First-principles data

According to HSE06 on r2SCAN geometries, an O atom (bonded to 1 In, 2 Ga and 1 Zn; to 1 In, 1 Ga and 1 Zn without the defect; 2.77 Å from the defect) at interstitial H (charge -1; as a hydroxyl; nearest metals Zn at 2.5 Å, Zn at 2.6 Å, Ga at 2.7 Å, Zn at 2.8 Å and Ga at 3.2 Å) in amorphous InGaZnO4 (cooled at 3 K/ps) (remark: such values missed their lab check; a learned potential made the glass; metals trap two of the electrons, and in HSE06 such forms are almost never as stable as charge +1; includes a lasting rearrangement of the glass) has a ¹⁷O quadrupolar coupling constant C_Q of -2.45 MHz.